Calculated properties

r²SCAN with a full core hole run on a-InGaZnO4 at a low density of 5.24 g/cm³, O atom (neighbours In at 2.07 Å (which has 5 O), In at 2.13 Å (6 O), In at 2.15 Å (5 O)), pristine, quenched model 6, 1 eV broadening, energies calibrated against the measured ZnO peak (remark: such values missed their lab check; a learned potential made the glass) finished: onset energy of the oxygen K-edge NEXAFS spectrum at the 0.25 Mb level = 531.05 eV, spectral centroid E_c of the oxygen K-edge absorption in the range 528 to 548 eV = 538.28 eV, E_peak (O K-edge XAS, peak 1 of 5) = 532.5 eV, position of the 2nd of 5 oxygen K-edge absorption peaks = 534.6 eV, position of the 3rd of 5 oxygen K-edge X-ray absorption peaks = 537.8 eV, position of the 4th of 5 absorption peaks at the O K edge = 540.1 eV
r²SCAN with half a core hole run on amorphous gallium-zinc oxide (1:1 Ga:Zn), O atom (neighbours Ga at 1.89 Å (which has 4 O), Ga at 1.89 Å (4 O), Zn at 2.09 Å (5 O), Zn at 2.16 Å (4 O)), pristine, quenched model 5, 1 eV broadening, energies calibrated against the measured ZnO peak (remark: such values missed their lab check; a learned potential made the glass) finished: onset energy of the oxygen K-edge NEXAFS spectrum at the 0.25 Mb level = 533.16 eV, spectral centroid E_c of the oxygen K-edge absorption in the range 528 to 548 eV = 538.96 eV, E_peak (O K-edge XAS, peak 1 of 2) = 535.8 eV, position of the 2nd of 2 oxygen K-edge absorption peaks = 543.9 eV